hybrid DFT (HSE06) run on La4PSe3 (I4/mmm) finished: C33 = 178.3 GPa, C44 = 25.73 GPa, Hill-averaged Poisson ratio = 0.267, vL (polycrystal) = 4.624 km s⁻¹, shear sound speed (polycrystalline) = 2.608 km s⁻¹, Debye temperature (elastic) = 284.8 K